{"compound": "Pt2IrSi3", "space_group": "P4/mmm", "method": "BLYP", "remark": "doubtful: it includes the strain energy of another functional's geometry", "ΔHf [eV atom⁻¹]": 0.06}
{"compound": "Sc₄In₂YN₇", "space_group": "R3m, #160", "method": "DFT-PBEsol", "stiffness matrix element C13 [GPa]": 99.66, "stiffness matrix element C33 [GPa]": 374.4, "stiffness matrix element C44 [GPa]": 101.8, "Hill-averaged Poisson ratio": 0.244, "longitudinal wave velocity of the polycrystalline aggregate [km s⁻¹]": 7.773, "polycrystalline transverse sound velocity [km s⁻¹]": 4.521}
{"compound": "AlB₂N₂P", "space_group": "I-4m2, #119", "method": "RPA@r²SCAN", "ΔHf [eV atom⁻¹]": -0.69}
{"compound": "TiNbMoGa", "space_group": "Cmm2", "method": "DFT-PBEsol", "remark": "doubtful: it relaxed to a cell whose proportions differ from the given one's by over 8%", "DOS near EF (about ±0.4 eV) [states/eV per atom]": 0.522}
{"compound": "MgZr₄Ag", "space_group": "P4/mmm, #123", "method": "DFT-PBEsol", "stiffness matrix element C33 [GPa]": 100.0, "stiffness matrix element C44 [GPa]": 48.27, "directionally averaged bare plasma frequency [eV]": 4.037, "in-plane Drude plasma frequency [eV]": 4.101, "unscreened plasma frequency along c [eV]": 3.907, "directionally averaged resistivity–mean free path product [10⁻¹⁶ Ω m²]": 11.72}
{"compound": "RbCsBr₂", "space_group": "R-3m, #166", "method": "DFT-PBEsol", "wavenumber of the lowest-lying optical phonon at the Brillouin zone centre (negative if imaginary) [1/cm]": 53.35, "direction-averaged optical dielectric constant": 2.626, "long-wavelength index of refraction (isotropic average)": 1.621, "refractive index difference ne − no": 0.003}
{"compound": "Cs2Sn2Cl5I", "space_group": "Amm2", "method": "DFT (r2SCAN)", "average volume per atom [Å^3/atom]": 37.7}
{"compound": "Ge₂Sn₃Si₂C", "space_group": "Amm2, #38", "method": "PET-MAD-S 1.6 (machine-learned potential)", "ω_max(Γ) of the simulation cell [1/cm]": 520.3}
{"compound": "stannic sulfide", "space_group": "Pa-3, #205", "method": "DFT (r2SCAN)", "ΔHf [eV atom⁻¹]": -0.20, "observed": "SnS2 (P-3m1): formation enthalpy -167 kJ/mol, or -0.577 eV/atom (298 K)"}
{"compound": "Na2HgSiSe4", "space_group": "I-42m", "method": "DFT-PBEsol", "ΔHf [eV atom⁻¹]": -0.62}
{"compound": "Ta2V2WCr", "space_group": "P4mm", "method": "HSE12", "calculated electronic band gap [eV]": 0.00}
{"compound": "CsPt₂Se₃", "space_group": "R-3m, #166", "method": "r²SCANh", "calculated lowest direct bandgap [eV]": 1.750}
{"compound": "Cs₂NaAlBr₅F", "space_group": "I4mm, #107", "method": "hybrid DFT (HSE06)", "me* [m0]": 0.36}
{"compound": "Sr2Cd4AlInSi2", "space_group": "C2", "system": "at 1 GPa", "method": "DFT (r2SCAN)", "average volume per atom [Å^3/atom]": 23.5}
{"compound": "SrCdBiF", "space_group": "P4/nmm, #129", "system": "+2% [110] uniaxial strain, lateral dimensions fixed", "method": "DFT-PBEsol", "remark": "without LO-TO splitting", "highest-frequency Γ mode without LO–TO splitting [1/cm]": 212}
{"compound": "TiRuTe", "space_group": "F-43m, #216", "method": "WC", "ΔHf [eV atom⁻¹]": -0.52}
{"compound": "C49-titanium disilicide", "system": "+3% [001] uniaxial strain", "method": "DFT (r2SCAN)", "wavenumber of the lowest-lying optical phonon at the Brillouin zone centre (negative if imaginary) [1/cm]": 194.7}
{"compound": "HfNi₂Si₂", "space_group": "I4/mmm, #139", "system": "pressurized to 10 GPa", "method": "DFT (r2SCAN)", "average volume per atom [Å^3/atom]": 12.7}
{"compound": "Au₈SeF₆", "space_group": "R-3, #148", "system": "keeping the Au₈SF₆ lattice", "method": "DFT (LDA)", "DOS near EF (about ±0.4 eV) [states/eV per atom]": 0.210}
{"compound": "RhNiP", "space_group": "F-43m, #216", "method": "SOGGA", "remark": "without LO-TO splitting", "highest-frequency Γ mode without LO–TO splitting [1/cm]": 365}
{"compound": "CoAl₄As₄Se", "space_group": "R3m, #160", "method": "DFT (r2SCAN)", "average volume per atom [Å^3/atom]": 22.7}
{"compound": "Zn₃SSe₂", "space_group": "P3m1, #156", "method": "hybrid DFT (HSE06)", "average volume per atom [Å^3/atom]": 22.1}
{"compound": "CoRh3As4", "space_group": "Pm", "method": "DFT (r2SCAN)", "ΔHf [eV atom⁻¹]": -0.43}
{"compound": "β1-Cu3Al", "space_group": "Fm-3m", "system": "+2% biaxial strain in the (111) plane, other dimensions held", "method": "MGGAC", "calculated electronic band gap [eV]": 0.00}